Calculations on ZrHF$_3$ on Al-terminated D0₂₃-ZrAl$_3$(110) with rev-vdW-DF2 yield a shortest Zr_ads–Zr_surf distance of 2.90 Å, a nearest-neighbour Zr_ads–Al_surf distance of 2.94 Å, a nearest-neighbour F_ads–Al_surf distance of 1.89 Å, a nearest-neighbour H_ads–Al_surf distance of 1.76 Å, a largest Zr-F bond length inside the adsorbate of 2.15 Å and a Zr-H bond length of the adsorbed species of 2.02 Å.